Calculated properties

reaction N2H4* → 2 NH2* on Mo(110) precovered with 1.1 PhMe per nm², 1.75 nm² cell by optB88-vdW//rev-vdW-DF2 (remark: the same calculation in rev-vdW-DF2 missed its lab check on clean surfaces' barriers; any barrier to entering the layer is left out) → transition-state energy referenced to the vapour-phase reactant -1.28 eV
reaction Ir(EtCp)(cod)* → Ir(cyclo[CCH2CH2CHCHCH2CH2CH])(EtCp)* + H* on Ir(211) precovered with 7.7 CO per nm², 1.82 nm² cell, cod: 1,5-cyclooctadiene by rev-vdW-DF2 (remark: this method missed its lab check on clean surfaces' barriers; the barrier may be too high, as the path starts above the reactants' lowest state; any barrier to entering the layer is left out) → transition-state energy referenced to the vapour-phase reactant -0.05 eV
*CH3CH(CH3)OH → *CH3C(CH3)OH + *H on CH2CHCHCH2*-precovered Ru(0001), 2.0 CH2CHCHCH2* nm⁻², 1.02 nm² cell by rev-vdW-DF2 (remark: this method missed its lab check on clean surfaces' barriers; any barrier to entering the layer is left out) → transition-state energy referenced to the vapour-phase reactant 0.23 eV
HCOOH* → HCOO* + H* on Rh(111) with 2.5 Me-amd per nm², 1.57 nm² cell, Me-amd: N,N'-dimethylacetamidinate by rev-vdW-DF2 (remark: this method missed its lab check on clean surfaces' barriers; any barrier to entering the layer is left out) → transition-state energy referenced to the vapour-phase reactant -0.47 eV